Computed values

compound; symmetry; method; shear modulus [GPa]; Young's modulus [GPa]
Pd5In2Al; No. 55; r2SCAN meta-GGA; 44; 120